DFT results

Compound	Symmetry	Method	Atomic volume [A^3/atom]
Tl2YP2S7	C2/c, No. 15	r²SCAN+rVV10	24.8